Computed values

[DFT-HSE06] K2InCl4F (space group P4/mmm, tetragonal): calculated energy gap = 4.86 eV
[DFT-r2SCAN] Ba2Au3GaSn4 (space group P-4m2): mass per unit volume = 8.88 g/cm³
[r²SCAN+rVV10 shifted to the HSE06 gap] C4H8Br4O2Sn (space group Pbcn): direct absorption onset at α = 1 μm⁻¹ = 3.39 eV, calculated absorption onset energy minus bandgap = 0.15 eV, direct absorption onset at α = 10 μm⁻¹ = 3.90 eV, direct absorption coefficient at 589 nm = 0.00 per μm, ideal PCE at 0.5 μm absorber thickness (direct transitions only) = 1.8 %
[DFT-r2SCAN] Mg4AgIn7 (space group C2/m, monoclinic): number of electrons in occupied 4d states per Ag atom = 9.8, barycentre of the filled part of the Ag 4d band referenced to the Fermi energy = -5.18 eV, number of electrons in occupied 5s states per In atom = 1.4, barycentre of the filled part of the In 5s band referenced to the Fermi energy = -5.20 eV, number of electrons in occupied 5p states per In atom = 2.4, barycentre of the filled part of the In 5p band referenced to the Fermi energy = -3.33 eV